* Ga3N2P [P31m, no. 157]: DFT-HSE06 atomic volume 14 Å^3/atom